Computed values

DFT (PBEsol) run on Ta2N [P-31m], Na substituting for Ta, 1 in 18 finished: electronic density of states near the Fermi level (within about 0.4 eV) = 0.325 states/eV per atom
optPBE-vdW run on rhombohedral Ti2VMo2 [R-3m], Nb(Ti) center, substituted fraction x = 1/14 finished: electronic density of states near the Fermi level (within about 0.4 eV) = 1.231 states/eV per atom
hybrid DFT (HSE06) run on trigonal InGa6AlN8 [P3m1], neutral V(N) center (site 7 of 8), 48-atom simulation cell finished: calculated largest spacing between adjacent energy levels near the Fermi level = 1.835 eV, calculated energy separation between the highest filled and lowest empty states = 0.000 eV
DFT (PBEsol) run on hexagonal La2Cu2GeSn [P-6m2] finished: bulk modulus K = 79 GPa
DFT (r2SCAN) run on hexagonal close-packed barium(10-10), t_film = 3.8 Å finished: electronic density of states near the Fermi level (within about 0.2 eV) = 2.741 states/eV per atom
DFT (r2SCAN) run on TiCo4Ge6, (100) film, about 9 Å thick (on the ordered crystal's own axes), with Ir for the outermost Co finished: WF = 4.90 eV
DFT (r2SCAN) run on FeCoPd2As2 [P-4m2] (remark: doubtful) finished: unit-cell edge length a = 3.734 Å, lattice parameter c = 6.122 Å, mass per unit volume = 9.290 g/cm^3, avg. NN distance r_NN = 2.391 Å, average bond length from As to its 5 closest atoms = 2.378 Å
DFT (PBEsol) run on ramsdellite titanium dioxide, Ca(Ti) center, 6.25% Ca doping (remark: doubtful: the moment doesn't fit the electron count, so bands are partly filled on this k-mesh) finished: total spin magnetic moment of the cell = 1.101 μB, largest local magnetic moment (spin contribution) = 0.083 μB
mTASK run on hexagonal Mg2PtSn(0001) [P6_3/mmc], t_film = 16.9 Å (remark: doubtful) finished: WF = 1.52 eV
DFT (PBEsol) run on tetragonal LaPd4Sn2 [P4_2/mnm] finished: elastic stiffness constant C33 = 191.1 GPa, elastic stiffness constant C44 = 53.12 GPa, Voigt-Reuss-Hill Poisson ratio ν_VRH = 0.363, polycrystalline longitudinal elastic wave velocity v_l = 4.240 km/s, isotropic aggregate V_S = 1.964 km/s, θ_D^el = 245.4 K
WC run on rhombohedral W2Co3Ni3(10-10) [R32], t_film = 3.9 Å finished: magnetic moment per atom = 0.45 μB per atom
DFT-LDA run on rhombohedral titanium diselenide [R-3m] finished: electronic density of states near the Fermi level (within about 0.2 eV) = 0.311 states/eV per atom, average band velocity magnitude at E_F = 3.692 10⁵ m/s
SevenNet-0 (machine-learned potential) run on orthorhombic Zr3B4(100) [Immm], t_film = 8.0 Å finished: specific surface energy = 2.68 J m⁻²
DFT (r2SCAN) run on trigonal Zn3S2Se [P3m1] finished: volume per atom = 20.6 Å³ per atom
DFT (r2SCAN) run on hexagonal Ga3Bi [P6_3/mmc] finished: electronic density of states near the Fermi level (within about 0.4 eV) = 0.348 states/eV per atom
DFT (r2SCAN) run on hexagonal SrPt4B [P6/mmm], Pd(Pt) center (6-fold site), substituted fraction x = 1/24 finished: electronic density of states near the Fermi level (within about 0.4 eV) = 0.463 states/eV per atom
hybrid DFT (HSE06) run on double perovskite CaHe2ZrF6 finished: volume per atom = 15.7 Å³ per atom
PBEsol+DMFT run on cubic BaRu4Sb12 [Im-3], Co(Ru) center, substituted fraction x = 1/8 finished: long-time d-shell moment in the paramagnet (maximum over sites) = 0.111 μB, maximum equal-time d-shell moment = 1.382 μB
r2SCAN+D4 run on tetragonal YbAu2(110) [I4/mmm], t_film = 10.3 Å (remark: doubtful: it includes the strain energy of another functional's geometry) finished: specific surface energy = 0.90 J m⁻²
DFT (r2SCAN) run on cubic Pt3Al finished: unit-cell edge length a = 3.889 Å, mass per unit volume = 17.28 g/cm^3, avg. NN distance r_NN = 2.750 Å, average bond length from Pt to its 12 closest atoms = 2.750 Å [lab value: a = 3.877 Å (L1_2); Pt3Al (phase not stated): density = 17.453 g/cm³ (X-ray)]
AM05 run on Ta3NbV [C2/m], W substituting for Ta (next to 2 Nb, 8 Ta and 4 V), 16.7% W finished: electronic density of states near the Fermi level (within about 0.4 eV) = 1.309 states/eV per atom
r2SCAN+D3(BJ) run on 1T-niobium disulfide [P-3m1], Zn(Nb) center, substituted fraction x = 1/9 finished: ΔE_sub = 2.62 eV
DFT (PBEsol) run on ZnTiN2 [I-42d], neutral Zn vacancy, 40-atom cell, from the pure elements finished: E_form = 5.24 eV
DFT (r2SCAN) run on V5Ga3 [I-4m2], (100) surface, 5.5 Å film finished: electronic density of states near the Fermi level (within about 0.2 eV) = 1.015 states/eV per atom